Crystal; Space group; Functional; Bulk modulus [GPa]
In2RhCo3Ti2; Pn-3m, cubic; DFT (r2SCAN); 159